First-principles data

We ran r²SCAN on NbIrSi [No. 62] and found that its bulk modulus is 262 GPa.

When InYGa [No. 189] is calculated with PET-MAD-S 1.6 (machine-learned potential), the bulk modulus is 61 GPa.